DFT results

Sr$_4$As$_2$ClBr (space group #65) (62% unlike-species pairs, P2/m ordering) was studied in r2SCAN meta-GGA, where its energy relative to the P2/m order with 46% unlike pairs equals 62.14 meV/atom.
Within PET-OMat-S (machine-learned potential), Sr2LuInTe4 (space group Imma) (C2/m order with 46% unlike pairs) is found to have an energy relative to the P2/m order with 46% unlike pairs of 5.218 meV/atom.